Computed values

1. AlGaN2 (No. 166): LDA calculated minimum direct energy gap 2.827 eV
2. rhombohedral germanium monotelluride, -2% biaxial strain in the (0001) plane: HSE06 (remark: doubtful: the step to a band edge, which was taken from another method's bands, may not hold here) calculated minimum direct energy gap 0.635 eV
3. potassium selenide (No. 225), on the lattice of K2Te: GW (G0W0 from PBE) calculated minimum direct energy gap 3.295 eV
4. rock-salt SrO (Fm-3m), +1.5% biaxial strain in the (001) plane: GW (G0W0 from PBE) calculated minimum direct energy gap 5.031 eV [lab value: unstrained SrO (NaCl type, Fm-3m): smallest direct gap = 5.79 eV (single crystal, 2 K, direct gap at X point)]
5. HgCdSeTe (No. 25), on the lattice of HgZnSeTe: TASK calculated minimum direct energy gap 0.859 eV
6. RbScS2 (R-3m): HSE06 calculated minimum direct energy gap 3.760 eV
7. BeHgS2 (P-4m2): PBEsol calculated minimum direct energy gap 1.102 eV
8. Li2O (Fm-3m): HSE06@PBE calculated minimum direct energy gap 7.143 eV
9. TiSiO4 (I-4m2): PBE (remark: doubtful: the cell's symmetry or starting geometry may have kept it from a lower structure) calculated minimum direct energy gap 4.132 eV
10. Na3OCl (Pm-3m): GW (G0W0 from PBE) calculated minimum direct energy gap 4.159 eV
11. rock-salt lithium hydride: HSE06@PBE calculated minimum direct energy gap 3.976 eV
12. wolframite-type scandium tantalate: AM05 calculated minimum direct energy gap 4.034 eV